First-principles data

hexagonal SnTi4MgC2 (P-6m2); r2SCAN meta-GGA; density of states within about 0.4 eV of the Fermi level: 0.528 states/eV per atom
tetragonal SnAuMg2(110) (P4/mmm), film 11.5 angstroms in thickness; DFT (PBEsol); surface energy: 0.80 J/m²
MgZn2HgSTe3 (Amm2); PBEsol+D3; energy of mixing from MgZn3STe3 and MgHg3STe3 in the Amm2 structure: -12.79 meV/atom
rhombohedral KFrCl2(11-20) (R-3m), film 7.0 angstroms in thickness; DFT (PBEsol); ionization potential: 5.36 eV
tetragonal Pt3Fe (P4/mmm), Pt-site Pd (site 1 of 2), sublattice concentration 1/24; r2SCAN meta-GGA; substitution energy: 0.17 eV
tetragonal Ni5Pd2Fe (I4/mmm); EAM (force field); elastic constant C44: 87.18 GPa; Poisson's ratio (Hill average): 0.340; longitudinal speed of sound in a polycrystal: 4.763 km/s; transverse speed of sound in a polycrystal: 2.346 km/s; elastic Debye temperature: 341.4 K
delafossite AgInO2 (R-3m), Fe substituting for In, 25% Fe; r2SCAN meta-GGA; calculated widest gap near the Fermi level: 0.800 eV; calculated gap between filled and empty levels: 0.800 eV [expt.: undoped AgInO2 (α, delafossite, R-3m): band gap 1.92 eV]
monoclinic Bi2AuY (C2/m), Au-site In, sublattice concentration 1/8; BEEF-vdW; density of states within about 0.4 eV of the Fermi level: 0.439 states/eV per atom